## Ag5Mg5Sb (P3m1), (0001) slab
r²SCAN+rVV10 results
specific surface energy: 0.8 J/m²

## Ni6FeMn (P4/mmm)
r²SCAN results
ħω_p (minimum over directions): 5.95 eV
ωp (maximum over directions): 6.00 eV
a-axis plasma energy ħω_p: 5.95 eV
plasma frequency for light polarized along b: 5.95 eV
ωp,c: 6.00 eV
r.m.s. velocity on the Fermi surface: 5.97 10⁵ m/s

## TiMgSc2B4N2 (P2/m)
r²SCAN results
shear modulus G: 169 GPa
elastic modulus (E): 395 GPa

## PbCa3Te4 (Pmmm)
Boltzmann transport at a constant relaxation time (r²SCAN's bands fitted to HSE06's, with spin-orbit coupling) results
peak thermoelectric power factor (PF) for electrons at 600 K with a constant relaxation time of 10 fs: 62.3 μW/(cm K²)
(S²σ)_max for electron doping along the highest-PF axis (CRTA, τ = 10 fs, T = 600 K): 184.1 μW/(cm K²)
peak thermoelectric power factor (PF) for holes at 600 K with a constant relaxation time of 10 fs: 55.3 μW/(cm K²)
(S²σ)_max for hole doping along the highest-PF axis (CRTA, τ = 10 fs, T = 600 K): 142.7 μW/(cm K²)
m*_cond (n-type, n = 10²¹ cm⁻³, T = 600 K): 0.31 m₀
CRTA Seebeck coefficient α at an n-type doping level of 10²¹ cm⁻³ and 600 K: -32 μV/K

## Pd6PbNaO8 (Pm-3)
r²SCAN results
calculated density: 8.58 g/cm³
energy relative to competing phases: 29 meV atom⁻¹
E_coh: 4.00 eV per atom
DOS(EF): 0.60 per eV per atom

## AlGaHgSiAs4 (P-42_1m)
r²SCAN+rVV10 results
magnetization M: 0.0 Bohr magnetons per atom

## LiCuIn2Te4 (I-4), bands: hse06, direction: fastest, kelvin: 300, field: 100, length: 50
ensemble Monte Carlo (on r²SCAN's valleys corrected by HSE06) results
MC-simulated electron mobility μn along the applied field: 1200 cm²/Vs

## Ti3SeS5 (Pmn21)
r²SCAN+rVV10 results
mean atomic volume: 20 Å^3/atom